Formula & Space group & Case & Functional & Remark & Result \\
\hline
FeZnO2 & Pmmm & - & PBEsol & - & formation energy per atom -1.05 eV/atom \\
Sb4SeTe5 & Imm2 & at a pressure of 1.5 GPa & HSE06 & - & theoretical bandgap 0.00 eV \\
CuCo3Mo3 & R3m & at a pressure of 16 GPa & PBEsol & - & magnetic moment per atom 0.23 μB/atom \\
C18Br6 & Fdd2 & at 1.5 GPa & rVV10 & - & lowest zone-center optical phonon frequency (negative if imaginary) 18.71 1/cm \\
SnMn2MgO6 & R3 & - & r²SCAN & - & magnetic moment per atom 0.80 μB/atom \\
L21 SnRu2Zr & - & - & r²SCAN & - & volume 16.7 Å^3/atom \\
Cs2Mg2KTlTe4 & Cm & +3% shear strain between [100] and [010] & HSE06 & - & mean nearest-neighbour (NN) spacing 3.101 Å; min. K–1NN distance 3.355 Å; maximum distance from K to its first-shell neighbors 3.975 Å \\
MoZnN2 & P63mc & - & vdW-DF3-opt1 & - & volume 10.5 Å^3/atom \\
Fe6MoTi5 & Immm & - & PBEsol & - & magnetic moment per atom 0.12 μB/atom \\
TiZr2S6 & P-31c & - & optB88-vdW & doubtful: it includes the strain energy of another functional's geometry & formation energy per atom -1.86 eV/atom \\
HgCaAs & C2/m & - & PBEsol+D3 & - & arithmetic mean of the Voigt and Reuss shear moduli 20.51 GPa; VRH-averaged elastic modulus E 55.79 GPa; polycrystalline Poisson's ratio ν (Hill average) 0.360; longitudinal sound speed in the polycrystalline material 3.560 km s⁻¹; transverse wave speed cT in a polycrystalline solid 1.666 km s⁻¹; θD from the mean sound velocity 194.6 K \\
C6F4Br2 & P21/c & on the lattice of C6F4I2 & optB88-vdW & doubtful & hole effective mass (harmonic mean over directions) 3.027 mₑ \\
C10H24N2NiO6 & C2 & at a pressure of 4 GPa & HISS & - & theoretical bandgap 6.52 eV \\
Zn2CdMgTe4 & I-4m2 & - & r²SCAN & - & formation energy per atom -0.43 eV/atom \\
Rh3Ni & P63/mmc & at 8 GPa & PBEsol & - & magnetic moment per atom 0.57 μB/atom \\
HgZnCd4S6 & P1 & - & r²SCAN & - & theoretical bandgap 1.29 eV \\
Pt7Ru2 & P-31m & - & MACE-MPA-0 (machine-learned potential) & - & formation energy per atom 0.00 eV/atom \\
AgWHf & P4/nmm & - & r²SCAN+SOC & - & formation energy per atom -0.03 eV/atom \\
MgHfPd2 & Fm-3m & - & r²SCAN-L & - & DOS within ~0.2 eV of EF 0.589 states/eV per atom; average Fermi velocity 5.937 10⁵ m/s \\
NbBiCa2O6 & C2/m & uniaxially strained by -2% along [010] & PBEsol & doubtful & electron effective mass 0.47 mₑ \\
B4PAsSb2 & Amm2 & - & MACE-MPA-0 (machine-learned potential) & - & incompressibility 134 GPa \\
Co2Fe3Mn2 & Cm & - & r²SCAN & - & DOS within ~0.2 eV of EF 0.545 states/eV per atom; spin polarization near EF -48.16 %; largest local magnetic moment (spin contribution) 3.516 Bohr magnetons \\
In3Cs & I-4m2 & uniaxially strained by -1% along [001] & HSE06 & - & theoretical bandgap 0.23 eV \\
Sn3SeTe2 & C2/c & -2.4% (001) biaxial strain & r²SCAN & - & cell parameter a 7.448 Å; lattice parameter b 13.02 Å; cell parameter along the c axis 7.827 Å; crystallographic density Dx 6.382 g/cm3; mean nearest-neighbour (NN) spacing 3.050 Å; min. Sn–1NN distance 3.011 Å \\